r2SCAN run on cubic ClTl (space group No. 225) finished: formation energy per atom = -1.2 eV/atom [experiment: ClTl (Pm-3m): formation enthalpy -1.058 eV/atom (298 K)]
r2SCAN run on monoclinic KO9TaW2 (space group No. 8) finished: ρ_calc = 6.90 g/cm³, energy relative to competing phases = 44 meV/atom, cohesive energy per atom = 6.40 eV/atom
HSE06 run on Ti3PdPt2Ge3 (space group P3m1) finished: theoretical bandgap energy = 1.4 eV
r2SCAN+rVV10 run on orthorhombic Pd3Se4Tl2 (space group No. 69) finished: formation energy per atom = -0.4 eV/atom
r2SCAN+U, Reuss's bound at 300 K run on rhombohedral AlCoO6Sm2 (space group No. 148) finished: Reuss-averaged bulk modulus at room temperature from r2SCAN with a Hubbard U correction = 204.5 GPa
r2SCAN+D4 run on orthorhombic Br2Si (space group No. 63) finished: magnetization M = 0.0 μ_B/atom
r2SCAN run on K2HgIn6 (space group P-3m1) finished: magnetization M = 0.0 μ_B/atom
PBEsol run on trigonal CHf4N2S2 (space group No. 164) finished: formation energy per atom = -1.6 eV/atom